At the HSEsol level, SnPb₄S₄Se [I4mm, no. 107] shows a calculated band-gap energy of 0.64 eV. At the PBE level, the (100) surface of ε-Ti2N [P42/mnm] (7.4 Å film) shows a surface energy per unit area of 2.71 J/m². According to MACE-MPA-0 (machine-learned potential), SnHfGeSi₃N₈ [Pm, no. 6] has a largest normal-mode wavenumber at the simulation cell's Brillouin-zone center of 896.0 cm⁻¹ and a mixing energy relative to Sn₂GeSi₃N₈ and Hf₂GeSi₃N₈ in the Pm structure of 3.241 meV atom⁻¹. At the LDA level, an O atom occupying a N lattice site in titanium nitride (TiN) (1 of 16 replaced) shows a DOS within ~0.4 eV of EF of 0.416 states/eV per atom.